First-principles data

| formula | symmetry | case | observed | method | remark | result |
|---|---|---|---|---|---|---|
| Fr$_2$Rb$_2$Se | R$\bar{3}$m, #166 | - | - | DFT (r2SCAN) | - | bulk modulus 4 GPa |
| Sr$_3$LuBi$_3$ | P2$_1$3, #198 | temperature: 600, bands: hse06, carriers: holes, doping: 19 | - | r2SCAN's bands fitted to HSE06's (with spin-orbit coupling) | - | band gap of the bands used, in HSE06 with spin-orbit coupling 0.44 eV |
| GeTeSe | I2$_1$2$_1$2$_1$, #24 | - | - | hybrid DFT (HSE06) | - | theoretical band gap 1.27 eV |
| V$_2$O$_3$ | Ibca, #73 | - | V2O3 (R-3c): formation enthalpy -1226 kJ/mol (298 K) | r2SCAN+U | - | formation energy -2.52 eV/atom |
| WONI (010) surface | Pnma, #62 | - | - | r2SCAN+rVV10 | - | surface energy 0.14 J/m2 |
| ZrSnO$_4$ | Pca2$_1$, #29 | - | - | DFT (r2SCAN) | - | net magnetic moment 0.00 μB/atom |
| SnS$_2$ | R$\bar{3}$m, #166 | - | SnS2 (P-3m1): cohesive energy 3.49 eV per atom (heats of formation); SnS2 (hexagonal, P-3m1): density 4.5 g/cm³ | r2SCAN+rVV10 | - | density 4.38 g/cm³; energy above competing phases -86 meV/atom; cohesive energy 3.73 eV/atom |
| Cu$_2$Ge$_3$O$_8$ | C2/m, #12 | - | - | r2SCAN+U | - | theoretical least direct gap 2.08 eV |
| MgSeO$_4$ | Cmcm, #63 | - | MgSeO4 (phase not stated): formation enthalpy -968.51 kJ/mol (298 K) | hybrid DFT (HSE06) | - | formation energy -1.41 eV/atom |
| CsAlTe$_2$ | C2/c, #15 | - | - | DFT (r2SCAN) | - | density 4.28 g/cm³; energy above competing phases -102 meV/atom; cohesive energy 3.23 eV/atom |
| ordered Ga$_{0.5}$Al$_{1.5}$O$_3$ | Cm, #8 | temperature: 300, grain: 20 | - | DFT (r2SCAN) | - | lattice thermal conductivity along c at 300 K by the Boltzmann equation in r2SCAN 23.10 W/(m K) |
| NaBeB$_4$ (061) surface | Cmcm, #63 | - | - | r2SCAN+rVV10 | - | surface energy 1.28 J/m2 |
| KMg$_2$ScSe$_2$S$_2$ | P$\bar{3}$m1, #164 | - | - | DFT (r2SCAN) | - | theoretical band gap 1.82 eV |
| CuCdZnAlTe$_4$ | I$\bar{4}$, #82 | - | - | a model fitted to full electron-phonon transport (PBEsol, on bands fitted to HSE06's, with spin-orbit coupling) | - | best power factor with electrons, as a mean over directions, by a model fitted to full matrix elements 10 μW/(cm K²) |
| Co$_3$Mn$_7$O$_{11}$ | Pm, #6 | - | - | r2SCAN+U | the magnetic order is undecided | net magnetic moment 0.33 μB/atom |
| ordered CdSb$_{0.75}$As$_{0.25}$ (11$\bar{1}$) surface | P2$_1$, #4 | - | - | r2SCAN+rVV10 | - | surface energy 0.55 J/m2 |